crystal, case, method, remark, log10 of the forward reaction rate per site in s⁻¹ at unit coverages and 200 °C, log10 of the forward reaction rate per site in s⁻¹ at unit coverages and 300 °C, log10 of the forward reaction rate per site in s⁻¹ at unit coverages and 400 °C
reaction Rh(cod)(Cp)* + O* → Rh(cyclo[CH2CH2CHCHCH2CHCHCH])(Cp)* + OH* on Rh(111) precovered with 7.6 O per nm², "1.57 nm² cell, cod: 1,5-cyclooctadiene", harmonic transition-state theory on optB88-vdW//rev-vdW-DF2, "the same calculation in rev-vdW-DF2 missed its lab check on clean surfaces' barriers; the layer rearranges into a higher form than its reference, and a lower one may exist; the layer has a lower arrangement that the search missed; the search may have missed a lower arrangement of the layer; may be too fast, as any rise to the separated fragments isn't counted", 5.1, 6.6, 7.6